Calculated properties

GGA-PBEsol run on RuHf15Ge16 in #8 finished: atomic volume = 18 Å³/atom
r²SCAN run on Zn2CuTb in #63 finished: atomic volume = 17 Å³/atom
r2SCAN0 run on TiMgDy2O6 in #14 (remark: 4f moments left out) finished: magnetic moment = 0.0 μB/atom
r²SCAN run on GaZnZr6 in #200 finished: magnetic moment = 0.0 μB/atom
revTPSS run on Ga4Ti2Tb in #139, H at an interstitial site (H_{i}) (remark: in a cell of 14 atoms) finished: H–host binding energy for a single guest atom = 0.24 eV, relaxation volume of one H interstitial = 2.0 Å³
r2SCAN+rVV10 run on Ga2Rb2Se3 in #12 finished: magnetic moment = 0.0 μB/atom
DD-r2SCANH with spin-orbit coupling run on Al2InP3 in #9 finished: calculated band gap Eg = 2.5 eV
HSE06+D3 run on ScCuSrTe3 in #63 finished: E_form = -1.4 eV atom⁻¹